Crystal & Symmetry & Case & Theory & Result \\
\hline
CuZnAs & P63mc & (11-20) biaxial strain, ε = +0.8% & DFT-LDA & density of states within about 0.2 eV of the Fermi level 0.114 states/eV per atom; energy relative to the unstrained cell 0.771 meV/atom; mean in-plane stress, positive in tension 0.884 GPa \\
LaNiO4 & P-1 & -1% [001] uniaxial strain & PBEsol+SOC & density of states within about 0.2 eV of the Fermi level 0.521 states/eV per atom; largest spin moment on one atom 0.505 μB; largest orbital moment on one atom, in size 0.072 μB \\
Sc2Ru3Ir & R-3m & - & SevenNet-l3i5 (machine-learned potential) & bulk modulus 191 GPa \\
CaSnZnSb2 & Cmc21 & - & HSE03 & density of states within about 0.2 eV of the Fermi level 0.090 states/eV per atom \\